Calculated properties

| Formula | Space group | Method | Result |
|---|---|---|---|
| monoclinic TaRh₃Si | No. 10 | r²SCAN | total magnetic moment per atom 0.00 μB/atom |
| monoclinic CuHg₃AlO₅ | No. 7 | r2SCAN+rVV10 | formation energy from the elements -1.20 eV per atom |
| rhombohedral NiNbN₂ | No. 166 | GGA-PBEsol | calculated band gap 0.00 eV |
| Ga4Ge3 | P63/m | r²SCAN | calculated band gap 0.25 eV |